| crystal | space group | functional | B_0 [GPa] |
|---|---|---|---|
| LaMgCu | No. 189 | r²SCAN | 50 |
| Mn2Te2Se | R-3m | r2SCAN+rVV10 | 35 |
| Ag2W2O7 | P-1 | r²SCAN | 66 |
| double perovskite Ba₂ScSbO₆ | - | r²SCAN | 154 |